DFT results

diamond cubic silicon [Fd-3m], Mo in an interstitial position, charge +1, spin 1/2, about C3v symmetry, nucleus: Si with 4 Si at 2.34 to 2.39 Å and 1 Mo at 2.49 Å, 2.49 Å from the atom with the most spin | r2SCAN on HSE06 geometries (remark: sensitive to the k-mesh) | net spin on the atom (in its Voronoi cell) -0.001 electrons